Simulation summary

Formula & Case & Theory & Distance between the Ru and Cl atoms whose bond is broken in the reaction [angstrom] & Mayer bond order of the Ru–Cl bond broken in the reaction & Distance between the H and F atoms whose bond is broken in the reaction [angstrom] & Mayer bond order of the H–F bond broken in the reaction & Ru–F distance (bond formed in the reaction) [angstrom] & Mayer bond order (MBO) of the Ru–F bond created during the reaction \\
\hline
reactant complex (RC) of the protolysis RuClF(CO)3(g) + HF(g) → RuF2(CO)3(g) + HCl(g) & singlet spin state & ωB97X-D3(BJ) & 2.33 & 0.97 & 1.14 & 0.50 & 2.12 & 0.38 \\